Computed values

* Pu₄O₄ICl₃ in I4mm: r2SCAN meta-GGA (remark: doubtful: the cell and its end members may not have kept one structure) excess enthalpy over a mechanical mixture of P4/nmm PuOCl and P4/nmm PuOI 33.51 meV/atom